Computed values

AM05 run on HgSiF6 (R-3) finished: mean atomic volume = 12 Å³ per atom
DFT-LDA run on VNi2Zn (P4/mmm) finished: mean atomic volume = 11 Å³ per atom
DFT-LDA run on RhIr2V (P4/mmm), +2% (110) biaxial strain finished: mean atomic volume = 14 Å³ per atom
r2SCAN meta-GGA run on Pt6CuSb (Fm-3m) finished: mean atomic volume = 15 Å³ per atom
r2SCAN meta-GGA run on ZnNiY2 (P4/mmm) finished: mean atomic volume = 21 Å³ per atom
optB88-vdW run on GeSiC3 (R-3m) finished: mean atomic volume = 11 Å³ per atom
PET-OMAD-S (machine-learned potential) run on Al4La (I4/mmm) finished: mean atomic volume = 21 Å³ per atom
r2SCAN meta-GGA run on Zn2ZrSc (Amm2) finished: mean atomic volume = 19 Å³ per atom
PET-OMat-S (machine-learned potential) run on HfCdN2 (I41/amd) finished: mean atomic volume = 13 Å³ per atom
CAM-B3LYP run on Al2Ga3BAs6 (P3m1), +1.6% (0001) biaxial strain finished: mean atomic volume = 22 Å³ per atom
CHGNet 0.3.0 (machine-learned potential) run on In2RhY (Cmcm), +0.8% (100) biaxial strain finished: mean atomic volume = 22 Å³ per atom
DFT (PBEsol) run on MgCaO2 (P4/nmm) finished: mean atomic volume = 13 Å³ per atom